Simulation summary

- orthorhombic TaAg3Se2S2 (Pmn21, no. 31): r²SCAN+rVV10 volume per atom 24.5 Å^3/atom